{"compound": "ZnCaP", "space_group": "C2/m", "method": "DFT (r2SCAN)", "remark": "doubtful", "electron band mass [m_0]": 0.45}